When initially bare Pd(111), after adsorbing 11.4 Cl per nm² (0.79 nm² cell) is calculated with r2SCAN+rVV10 (remark: a rebuilt layer, which a real surface needn't reach; its electronic state is in doubt; r2SCAN+rVV10's magnetism here may be an artefact), the mean atoms-in-molecules (AIM) charge by Bader partitioning for added Cl with Pd coordination number 2 is -0.35 e and the average Cl–Pd bond length of added Cl bonded to 2 Pd is 2.349 Å.
We ran transition-state theory on rev-vdW-DF2 with r2SCAN+rVV10's prefactor on Zn/Ru(0001) (single adatom, 1 ML H in fcc hollows) (remark: the same calculation in r2SCAN+rVV10 missed its lab check on barriers; only a scale, as the barrier is under 3 kT) and found that its single-path hopping rate in the most favourable direction at 250 °C is 8.2e+11 s⁻¹ and its single-path hopping rate in the most favourable direction at 400 °C is 1.3e+12 s⁻¹.
When a free-standing TiO2(110) thin film (rutile, P42/mnm, 6 cation layers) (2×1 cell, bare, doped with 1 N for O and 1 F for O per 38 Å² cell, dopants in the middle layers) is calculated with LDA on r2SCAN+rVV10 geometries (remark: not checked against measurements), the energy of solution of N from HF and NH3, releasing H2O is 1.420 eV per N and the magnitude of the doping-induced change in the vacuum-level step is 0.12 eV.
When thermal ALD of ZrSi2 on Si-terminated ZrSi2(021) (axes c < a < b) from ZrCpCl3, then SiH2Cl2 (doses: 10 Pa for 2 s then 100 Pa for 10 s, with 5 s purges) is calculated with a mean-field microkinetic model on rev-vdW-DF2 (worse than guessing on published processes) (remark: this model missed its lab check; the model has no sink for the precursor's carbon, so any that stays limits growth; some by-products' volatility is assumed; saturation is unsure, as dense layers rebuild the surface; no growth of ZrSi2, with solid C favoured; that may be false, as this functional puts deposition too far uphill), the net growth per cycle (GPC) of Si at 400 °C is 0.00 atoms/nm² and the net growth per cycle (GPC) of Zr at 400 °C is 0.00 atoms/nm².
When the reaction O-SiH2(NEt2)* + O → O-SiH2(NEtCHMe)* + OH (hydrogen abstraction by a radical; following O-H* + SiH2(NEt2)2 → O-SiH2(NEt2)* + HNEt2; the grafted Si is bonded to one O of the surface) on hydroxylated α-cristobalite SiO2(101) (single silanols, 4.9 OH/nm²) (computational cell spanning 1.63 nm^2) is calculated with r2SCAN+rVV10, the highest occupied level of the slab relative to the vacuum level before the reaction is -6.23 eV, the slab LUMO energy relative to vacuum before the reaction step is -1.05 eV, the energy of the slab's highest occupied state with respect to vacuum after reaction and desorption of any gaseous byproduct is -3.84 eV and the slab ε_LUMO referenced to the vacuum level (after the step, any evolved gas removed) is -1.88 eV.
When Hf on Ge's site next to interstitial H in α-quartz GeO2 [P3121] (in its lowest form at each charge) is calculated with r2SCAN (remark: not checked against measurements), the relaxation volume in charge state +1 with the Fermi level at the valence band maximum is 13.0 Å³, the Ω_rel for q = +1 with E_F at the conduction-band minimum is 19.7 Å³, the gradient of formation energy against tensile biaxial strain, (001) plane, charge +1, p-type limit (E_F at VBM) is -41 meV/%, the strain derivative of the defect formation energy for uniaxial stress along [100] (tensile strain positive), charge state +1, E_F at the VBM, minimum over defect orientations is -43 meV/% and the upper limit over orientations of the formation energy vs. tensile strain slope, uniaxial stress along [100], charge +1, Fermi energy at the valence band edge is 13 meV/%.
We ran ωB97M-V with measured sublimation enthalpies and rev-vdW-DF2's formation energy of the solid on the reaction 5 MoH2Cp2(g) + 3/2 Si2H6(g) → Mo5Si3(s) + 10 CpH(g) + 9/2 H2(g) (remark: this method missed its lab check) and found that its reaction enthalpy ΔH at T = 298 K is -5.72 eV.
When the reaction Ge-Se + H2O → Ge-OH + H-Se of one molecule with one Ge-Se bond in a-GeSe2 (local geometry of one site selected for a low transition state: Ge–Se 2.34 Å, Ge–Se–Ge 103°, 4 Se nearest neighbours at the attacked Ge, 2 Ge at the leaving Se) is calculated with rev-vdW-DF2 on r2SCAN+rVV10 geometries (remark: not checked against measurements; a learned potential made the glass), the E(pre-reaction complex) − E(empty glass) − E(free molecule) is 0.01 eV.
We ran PBE0-D3(BJ)/SMD//B3LYP-D4 on the aqueous cleavage of the Si-N bond of Si(NH2)2-NH in the ring Si(NH2)2NH(SiH2NH)3 (a cluster model of silicon nitride) by water (helped by H3PO4) (3 further explicit waters, etchant at 1 mol/L, associative path) (remark: this method missed its lab check; probably overstates the barrier, as another protonated group would leave first; another path, with a much lower barrier, may be taken instead; ωB97M-V's Si-N barriers are far below those from measured etch rates) and found that its maximum Gibbs energy rise from the reactants or any minimum to a later transition state at 25 °C is 61.1 kJ mol⁻¹ and its base-10 logarithm of the per-bond Eyring rate in s⁻¹ at 25 °C and an etchant concentration of 1 mol L⁻¹ is 2.1.
We ran r2SCAN+rVV10 on the reaction 1/2 Cl2(g) → Cl(surface) on ZrN (100) surface, bare before adsorption, with 1.2 × 10¹⁴ Cl atoms/cm² adsorbed (in-plane supercell area: 0.84 nm2) (remark: not checked against measurements) and found that its coverage-averaged reaction energy, 0 → this coverage is -3.54 eV.
We ran TASK on r2SCAN geometries on In2O3 in the Ia-3 structure with 1.56% substitution of In by Sb (4.8×10²⁰ cm⁻³) (charge-neutral periodic doping, site bonded to 6 oxygen atoms, cell fixed to the undoped r2SCAN lattice, no spin-orbit interaction) (remark: the same calculation in HSE06 missed its lab check) and found that its computed band-gap change ΔE_g for jellium electron doping of the pure host to the same carrier concentration is -0.051 eV, its increase in the absorption threshold energy on adding the same number of electrons to the undoped host in jellium is 1.086 eV, its Drude effective mass of the pure host with as many conduction electrons on a homogeneous positive background is 0.395 m_0 and its unscreened Drude plasma energy with the dopants replaced by jellium at the same free-electron density is 1.83 eV.
When the reaction Si-N + H2 → Si-H + H-N of one molecule with one Si-N bond in amorphous SiCN:H with a hydrogen content of 21 at.% (simulation cell Si46N32C26H28) (a single 1.81 Å bond taken as typical, Si under attack has 3 Si–N and 1 Si–C bonds, leaving N bridges 3 Si with angles of 113° and 121° to the attacked bond) is calculated with PBE0-D3(BJ) on r2SCAN+rVV10 geometries (remark: barely checked against measurements; the glass is a bond-switching model; other bonds change too; this glass's gap and easiest reactions may be those of defects; probably about 0.2 eV too low, to judge by coupled cluster on molecules), the reaction barrier measured from the free molecule and the empty glass is 2.31 eV and the E_act with respect to the molecule's most favorable state next to the bond is 1.85 eV.
When the aqueous conversion of [La(C2O4)(OH)(H2O)5] (distorted dodecahedral, singlet, ligand bound by 2 carboxyl O) to [La(C2O4)(OH)(H2O)3] (trigonal prismatic, singlet, ligand bound by 2 carboxyl O) (balanced by liquid water; ligand, in any protonation state: oxalate) is calculated with PBE0-D3(BJ)/SMD//B3LYP-D4 with no outer waters (remark: not checked against measurements), the standard ΔG at 25 °C is -12.5 kJ mol⁻¹.
When a substitutional vanadium impurity at the Si site neighboring a substitutional P impurity at the C site in 4H-carborundum (4H polytype, charge +2, on the C site with 4 Si at 1.89 Å and the Si site with 4 C at 1.88 to 1.89 Å, atom: P with 3 Si at 2.18 Å and 1 V at 2.34 Å, part of the defect) is calculated with r2SCAN ΔSCF (remark: such values missed their lab check, which had only other elements), the P 2p core-level binding energy shift relative to substitutional P on the Si site in charge state +1 is -2.87 eV, the initial-state contribution to the P 2p core-level shift relative to substitutional P on the Si site in charge state +1 is -2.57 eV and the final-state relaxation contribution to the P 2p BE shift (reference: P on the Si sublattice at charge +1) is -0.30 eV.
We ran r2SCAN molecular dynamics on the recoil ejection of N from the surface of initially bare Mo(100), then modified (added N: 15.2 per nm²) (kick along the outward normal to the N atom, which has 3 N-Mo bonds to the surface and is outermost, 0.79 nm² cell at 0 K, one trajectory after a recoil of 8.299 eV) and found that its height gained by the nitrogen atom after 5.23 fs is 0.54 Å, its height gained by the nitrogen atom after 11.76 fs is 1.06 Å, its height gained by the nitrogen atom after 21.47 fs is 1.58 Å, its height gained by the nitrogen atom after 32.94 fs is 2.01 Å and its height gained by the nitrogen atom after 52.46 fs is 2.56 Å.
We ran HSE06 on r2SCAN geometries on an O atom (bonded to 3 In and 1 Zn at 2.09 to 2.32 Å) in a-In-Zn-O (cation ratio In:Zn = 5:1) (defect-free, melt-quenched sample 5) (remark: such values missed their lab check; a learned potential made the glass) and found that its ¹⁷O C_Q is 1.80 MHz.
We ran r2SCAN+rVV10 on a shorted capacitor of polar (Pca21) Hf0.5Zr0.5O2 (001) between Ti-ended TiN(111) electrodes (8 cation planes thick, ordered alloy, rock-salt TiN strained to fit the film, abrupt single-domain model, polarization counted from cubic fluorite, with 1/2 O added for each outermost cation at its top interface) (remark: not checked against measurements; electrons in the film probably pin an interface's barrier) and found that its Δ[(φ_n,top + φ_n,bottom)/2] between polarization states (up − down) is 0.10 eV.
When interstitial O near the interfaces of the Si(110)/SiO2/HfO2 stack (2.3 Å into the amorphous HfO2 from interface 3, the second interface of SiO2 with HfO2, bonded to 3 Hf + 1 O at charge 0, bonded to 2 Hf at charge -2) is calculated with HISS (remark: one site in one model; shallow levels aren't counted), the stable defect charge state q from VBM to CBM of Si is -2 e.
We ran PBE0-D3(BJ)/SMD//B3LYP-D4 on the oxidation by aqueous H2O2 of the Si–Si bond in silicon modeled as a SiH(SiH3)2–SiH3 cluster (1 M etchant, +4 explicit H2O, multi-step oxidation) (remark: this method missed its lab check) and found that its maximum Gibbs energy rise from the reactants or any minimum to a later transition state at 25 °C is 120.0 kJ mol⁻¹ and its base-10 logarithm of the per-bond Eyring rate in s⁻¹ at 25 °C and an etchant concentration of 1 mol L⁻¹ is -8.2.
We ran B3LYP-D4/C-PCM on the second intermediate in the aqueous cleavage of the Si-O bond of SiF3-OAl(OH)3⁻ (a cluster model of a silicate of Al) by water (helped by H3PO4) (3 further explicit waters, etchant at 1 mol/L, associative path; at this point: adduct) and found that its distance between the central Si and the leaving O is 1.705 Å.
We ran r2SCAN on HSE06 geometries on an interstitial vanadium atom neighboring Au on a lattice site in diamond cubic elemental silicon (charge -1, spin 3/2, about C3v symmetry, nucleus: Au with 4 Si at 2.31 to 2.46 Å and 1 V at 2.61 Å, part of the defect, 2.61 Å from the atom with the most spin) (remark: transition-metal guests' couplings missed their lab check; sensitive to the k-mesh) and found that its A_iso(¹⁹⁷Au) is 22.9 MHz and its gold-197 anisotropic hf parameter b (A∥ = a + 2b) is 1.47 MHz.
When Cl transfer to the surface (SiHCl3* → SiHCl2* + Cl*) on the Si-terminated CoSi2(111) slab with a preadsorbed Co layer of 5.4 atoms nm⁻² (periodic surface cell of 1.12 square nanometres) is calculated with RPBE//rev-vdW-DF2 (remark: the program warned about an electronic state; DFT didn't follow the whole path), the reverse E_a relative to isolated adsorbed products is 1.75 eV and the E_TS − E(gas-phase reactant) is 0.42 eV.
When a substitutional vanadium impurity at the Al site in α-aluminium oxide [No. 167] (+2 charge state, 1 × 10²⁰ defects per cm³, excluding phonon scattering by free carriers) is calculated with r2SCAN + T-matrix and Boltzmann transport (remark: this method missed its lab check on dopants that give free carriers; the defect's scattering is probably a little low), the phonon thermal conductivity normal to the c-axis at 300 K is 31.9 W/(m·K) and the κ_L ∥ c at 300 K is 33.3 W/(m·K).
When planar-constrained hexagonal h-Al0.75Sc0.25N with 4.17% of the cations replaced by Zn and 4.17% by Si (zero stress, one Al32Sc12Si2Zn2N48 special quasirandom structure (SQS)) is calculated with LDA (remark: not checked against measurements), the a-axis length is 3.371 Å and the lattice parameter c is 4.210 Å.